First-principles data

G0W0@ωB97X-D3(BJ)//ωB97X-D3(BJ) gives gaseous MoO2(NH2)(iPr-amd) (name: amido(N,N'-diisopropylacetamidinato)dioxomolybdenum) (remark: not checked against measurements) a binding energy of occupied level 1 (counted from the highest, with levels of like energy grouped) of 8.2 eV, a binding energy of occupied level 2 (counted from the highest, with levels of like energy grouped) of 9.1 eV, a binding energy of occupied level 3 (counted from the highest, with levels of like energy grouped) of 10.3 eV, a binding energy of occupied level 4 (counted from the highest, with levels of like energy grouped) of 10.5 eV, a binding energy of occupied level 5 (counted from the highest, with levels of like energy grouped) of 10.7 eV and a binding energy of occupied level 6 (counted from the highest, with levels of like energy grouped) of 11.4 eV.
G0W0@ωB97X-D3(BJ)//ωB97X-D3(BJ) gives gaseous ZrCp2 (name: bis(cyclopentadienyl)zirconium) (remark: not checked against measurements) a binding energy of occupied level 1 (counted from the highest, with levels of like energy grouped) of 5.3 eV, a binding energy of occupied level 2 (counted from the highest, with levels of like energy grouped) of 8.3 eV, a binding energy of occupied level 3 (counted from the highest, with levels of like energy grouped) of 8.6 eV, a binding energy of occupied level 4 (counted from the highest, with levels of like energy grouped) of 8.9 eV, a binding energy of occupied level 5 (counted from the highest, with levels of like energy grouped) of 9.1 eV and a binding energy of occupied level 6 (counted from the highest, with levels of like energy grouped) of 12.4 eV.
G0W0@ωB97X-D3(BJ)//ωB97X-D3(BJ) gives gaseous LaI3 (name: lanthanum triiodide) (remark: not checked against measurements) a binding energy of occupied level 1 (counted from the highest, with levels of like energy grouped) of 9.8 eV, a binding energy of occupied level 2 (counted from the highest, with levels of like energy grouped) of 9.9 eV, a binding energy of occupied level 3 (counted from the highest, with levels of like energy grouped) of 10.1 eV, a binding energy of occupied level 4 (counted from the highest, with levels of like energy grouped) of 10.6 eV, a binding energy of occupied level 5 (counted from the highest, with levels of like energy grouped) of 10.9 eV and a binding energy of occupied level 6 (counted from the highest, with levels of like energy grouped) of 20.2 eV.
G0W0@ωB97X-D3(BJ)//ωB97X-D3(BJ) gives gaseous CH2NH2 (name: aminomethyl radical) (remark: not checked against measurements) a binding energy of occupied level 1 (counted from the highest, with levels of like energy grouped) of 7.1 eV, a binding energy of occupied level 2 (counted from the highest, with levels of like energy grouped) of 11.3 eV, a binding energy of occupied level 3 (counted from the highest, with levels of like energy grouped) of 12.7 eV, a binding energy of occupied level 4 (counted from the highest, with levels of like energy grouped) of 13.8 eV, a binding energy of occupied level 5 (counted from the highest, with levels of like energy grouped) of 14.1 eV and a binding energy of occupied level 6 (counted from the highest, with levels of like energy grouped) of 15.6 eV.
G0W0@ωB97X-D3(BJ)//ωB97X-D3(BJ) predicts that gaseous BMeF2 (name: difluoro(methyl)borane) has a binding energy of occupied level 1 (counted from the highest, with levels of like energy grouped) of 13.4 eV, a binding energy of occupied level 2 (counted from the highest, with levels of like energy grouped) of 14.7 eV, a binding energy of occupied level 3 (counted from the highest, with levels of like energy grouped) of 14.8 eV, a binding energy of occupied level 4 (counted from the highest, with levels of like energy grouped) of 15.7 eV, a binding energy of occupied level 5 (counted from the highest, with levels of like energy grouped) of 15.9 eV and a binding energy of occupied level 6 (counted from the highest, with levels of like energy grouped) of 17.4 eV.
G0W0@ωB97X-D3(BJ)//ωB97X-D3(BJ) gives gaseous Ti(OMe)3 (name: trimethoxotitanium) (remark: not checked against measurements) a binding energy of occupied level 1 (counted from the highest, with levels of like energy grouped) of 7.1 eV, a binding energy of occupied level 2 (counted from the highest, with levels of like energy grouped) of 10.0 eV, a binding energy of occupied level 3 (counted from the highest, with levels of like energy grouped) of 10.4 eV, a binding energy of occupied level 4 (counted from the highest, with levels of like energy grouped) of 10.8 eV, a binding energy of occupied level 5 (counted from the highest, with levels of like energy grouped) of 15.2 eV and a binding energy of occupied level 6 (counted from the highest, with levels of like energy grouped) of 15.2 eV.